Calculated properties

compound, symmetry, system, theory, remark, result, lab value
ZrSSe, P3m1, "S_Se[0] defect (site 1 of 4), simulation box of 36 atoms", r²SCAN+D3(BJ), -, calculated largest Eg near the Fermi energy 0.580 eV; calculated E_LUMO − E_HOMO 0.580 eV, "ZrSSe (P-3m1): band gap = 1.46 eV (single crystal, n-type, approximate)"
Mg2SeIBr, C2/m, -, rVV10, doubtful, harmonic mean of the directional hole effective masses 0.607 m₀, -
IrGeSe, P21, -, PET-OMAD-S (machine-learned potential), -, incompressibility 144 GPa, -
V3Cr5, Cmmm, "neutral Cr vacancy (site 3 of 3), 32-atom cell, V-rich", SevenNet-0 (machine-learned potential), -, defect formation energy 1.44 eV, -
(10-10)-oriented NiAs-type nickel polonide surface, -, 3.6 Å thick, LDA, -, DOS within ~0.2 eV of EF 0.809 states/eV per atom, -
(110)-oriented PdBi2 surface, Fm-3m, 7.2 Å thick, r²SCAN, -, DOS within ~0.2 eV of EF 0.427 states/eV per atom, -
ordered Sr1.5Ca1.5Sn5, C2, -, SCAN+rVV10, doubtful: it includes the strain energy of another functional's geometry, enthalpy of mixing ΔH_mix from the Cmcm end members Sr3Sn5 and Ca3Sn5 16.00 meV/atom, -
AlNbO4, P2/c, "(001) surface, 9.7 Å film", r²SCAN, -, ionization potential (IP) 7.05 eV, -